Formula	Symmetry	System	Functional	Mean density of states in a window of roughly ±0.2 eV centred on EF [states/eV per atom]	Degree of spin polarisation around EF [%]	Largest on-site spin moment [Bohr magnetons]
FePd₂LiO₄	C2/m	biaxially strained by +3% in the (010) plane	LDA	0.471	-18.29	1.788